First-principles data

Formula	Space group	Case	Functional	Remark	Result
gaseous CH2=CHCN	-	name: acrylonitrile	binary-encounter-Bethe (BEB) theory on G0W0 levels//ωB97X-D3(BJ)	not checked against measurements	12 eV total electron ionisation (EI) cross-section 0.0892 Å²; 15 eV total electron ionisation (EI) cross-section 0.697 Å²; 20 eV total electron ionisation (EI) cross-section 2.34 Å²; 30 eV total electron ionisation (EI) cross-section 4.96 Å²; 50 eV total electron ionisation (EI) cross-section 7.31 Å²; 70 eV total electron ionisation (EI) cross-section 7.91 Å²
gaseous MoF2(OH)	-	name: difluoro(hydroxo)molybdenum	binary-encounter-Bethe (BEB) theory on G0W0 levels//ωB97X-D3(BJ)	not checked against measurements	70 eV total electron ionisation (EI) cross-section 9.10 Å²; 100 eV total electron ionisation (EI) cross-section 9.41 Å²; 200 eV total electron ionisation (EI) cross-section 8.23 Å²; 500 eV total electron ionisation (EI) cross-section 5.24 Å²; 1000 eV total electron ionisation (EI) cross-section 3.29 Å²
polar orthorhombic hafnium oxide	No. 29	La_Hf–F_O, charge -1, spin 1/2, on the O site with 3 Hf at a mean 2.10 Å, about C1 symmetry, nucleus: Hf with 7 O at 2.03 to 2.26 Å, 5.74 Å from the atom with the most spin	hybrid DFT (HSE06)	hardly checked against measurements for such a metal; this charge is never the stable one; the electron may be partly the host's own; the orbital term is left out, and may be large; the isotropic part lacks core polarization	principal component of A(¹⁷⁷Hf) with the smallest absolute value 14.7 MHz; intermediate-magnitude principal value of the ¹⁷⁷Hf hyperfine tensor 15.1 MHz; ¹⁷⁷Hf HFC principal value Aii (greatest in magnitude) 16.2 MHz
Sc-doped polar orthorhombic HfO2 (Pca2₁) with Sc on 12.5% of cation sites and charge-compensating vacancies on 3.12% of O sites	-	Hf28Sc4O62 SQS (one configuration), (001) film, in-plane strain 0% biaxial, single domain, long axis labelled 1, polarization axis labelled 3 with its sense taken from the fluorite parent	DFT (LDA)	not checked against measurements	d33,f (clamped film, out-of-plane) -2.38 pm/V
amorphous InGaZnO_x (In/Ga/Zn molar ratio 1/3/2)	-	O atom (bonded to 2 Ga and 2 Zn; to 2 Ga and 1 Zn without the defect; 3.88 Å from the defect) at interstitial H (charge -1; as a hydroxyl; nearest metals Zn at 2.4 Å, Zn at 2.4 Å, Zn at 2.4 Å, Ga at 2.6 Å and In at 2.7 Å)	DFT (r2SCAN)	such values missed their lab check; a learned potential made the glass; metals trap two of the electrons, and in HSE06 such forms are almost never as stable as charge +1; includes a lasting rearrangement of the glass	oxygen-17 quadrupolar coupling C_Q -2.58 MHz; electric-field-gradient (EFG) asymmetry η 0.55
perovskite BaZrO3:Sc,F (1 Sc_Zr + 1 F_O per 8 f.u.)	-	most stable of the arrangements considered, mechanically free, symmetry Pm	r2SCAN+rVV10	not checked against measurements; its symmetry isn't settled	Δr_max(O) from the ideal site 0.15 Å; Δr_max(F) from the ideal site 0.09 Å
InF3(01-12)	-	ligand transfer F* + TiCl4 → Cl* + TiFCl3, which hands Cl to a top In atom (originally bonded to 6 F; already with 2 Cl in place of as many F), 1.17 nm² cell	RPBE//r2SCAN+rVV10	not checked against measurements	adsorption energy before reaction (negative if bound) 0.09 eV
Ni3Al	Pm-3m	interstitial N, under 1 bar of N2, if no compound forms	DFT (r2SCAN)	not checked against measurements; run without spin, though r2SCAN would give the crystal moments	log₁₀ ceq (dissolved N atoms per host atom, T = 400 °C) -3.4; log₁₀ ceq (dissolved N atoms per host atom, T = 800 °C) -4.0